crystal & symmetry & functional & result \\
\hline
NbNiP & No. 62 & DFT (r2SCAN) & net spin moment 0.00 μ_B/atom \\
Ra$_2$BiI & No. 227 & r2SCAN+rVV10 & E$_{form}$ -1.47 eV atom⁻¹ \\
InAlAs$_2$ & No. 26 & r2SCAN+rVV10 & net spin moment 0.00 μ_B/atom \\
Rh3Tl4In2 & I4/mcm & DFT (r2SCAN) & K$_0$ 79 GPa \\